D022 NbAl3, +0.75% shear strain between [100] and [001]; PBEsol+DMFT; largest local d moment surviving at long times in the paramagnet: 0.059 μB; largest unscreened (instantaneous) d-shell local moment: 1.700 μB; m*/m_band: 1.084